compound & case & method & remark & segregation energy relative to the film center (negative = favorable) [eV per Al] \\
\hline
isolated slab with 6 metal-atom layers built from bulk P21/c HfO₂ in the (001) orientation & 2×1 cell, bare, doped with 2 Al for Hf and 1 O vacancy per 53 Å² cell, dopants in the second cation layer & r²SCAN+rVV10 & this method missed its lab check & -0.350 \\